First-principles data

[r²SCAN] amorphous InGaZnO4 (cooled at 270 K/ps), In atom (neighbours O at 1.98, 2.06, 2.10 and 2.12 Å; nearest metal Ga at 2.95 Å; 2.35 Å from the defect) at an O vacancy (charge +2; the missing O was bonded to 1 In, 1 Ga and 1 Zn; nearest metals Zn at 2.0 Å, In at 2.3 Å, Ga at 2.5 Å, Zn at 3.1 Å and In at 3.3 Å) (remark: not checked against measurements; a learned potential made the glass; without the cell's charged background, about 0.2 eV higher per unit of positive charge; with the core hole its sign may differ): initial-state indium 1s core-electron binding energy minus its mean value in the film without defects = 0.77 eV, change in the atom's initial-state In 1s binding energy on introducing the defect = 0.83 eV